When the Ti–vacancy pair moving on the Zn sublattice in zinc-blende ZnS (path: the lowest for long-range travel, charge 0) is calculated with r2SCAN (remark: a rival form or path lies close; not checked against measurements), the migration volume ΔVm = ∂Em/∂P is 4.3 Å³, the dE_m/dε for in-plane biaxial strain, (001) plane (ε > 0 in tension, min. over orientations) is -43 meV/%, the maximum ∂Em/∂ε_biax over orientations, (001) plane, tensile strain positive is 36 meV/%, the (∂Em/∂ε)_min over orientations, uniaxial stress along [110], tension positive is -23 meV/% and the upper limit over orientations of the slope of hopping barrier versus tensile strain, uniaxial loading along [110] is 43 meV/%.

We ran r2SCAN on diffusion of interstitial Mo in hexagonal germanium oxide (path: the lowest for long-range travel along one line, charge +2) (remark: a rival form or path lies close; not checked against measurements) and found that its migration volume ΔVm = ∂Em/∂P is -5.0 Å³.